Within r²SCAN on r²SCAN+rVV10 geometries, an isolated slab of 2 cation layers cleaved from bulk brookite TiO2 parallel to (111) (bare slab, Miller indices for a 9.2 × 5.4 × 5.1 Å cell) (remark: not checked against measurements; these methods wrongly put other TiO2 phases below rutile) is found to have a ΔE vs. bulk rutile (P42/mnm) of 542.7 meV per cation and a bulk energy of the corresponding polymorph with respect to rutile (P42/mnm) of -28.7 meV per cation.